1. ScCrN2 [No. 12]: HSE06 hybrid DFT calculated band gap 2.22 eV
2. BaH(NH2) [P21/m]: G0W0 with the Bethe-Salpeter equation (from r2SCAN) calculated optical bandgap at the G0W0/BSE level 4.43 eV, energy of the lowest-lying direct excitonic state at the G₀W₀+BSE level 4.43 eV, calculated exciton binding energy included in the optical gap 0.43 eV
3. ilmenite-type ZnTiO3: r2SCAN+U calculated density 5.18 g/cm3, formation energy ΔEcp relative to the most competing phases 11 meV/atom [lab value: density = 5.12 g/cm³ (298 K)]
4. BiIrSe [No. 31]: r2SCAN meta-GGA E_f -0.29 eV atom⁻¹
5. IrBe2 [No. 63], compare: elements: DFT (PBEsol) V0 (PBEsol) 9.96 Å³/atom, E_f (PBEsol) -0.573 eV atom⁻¹
6. KLi2Ag3S3 [No. 193]: HSE06 hybrid DFT calculated direct gap Eg^dir 1.80 eV
7. RuTcI4Cl2 [No. 12]: HSE06+D3 maximum on-site magnetic moment 1.94 μ_B, magnetic polarization J 0.00 T
8. Ta4Ga3C3 [P-3m1]: r2SCAN meta-GGA atomic volume 13.8 Å³/atom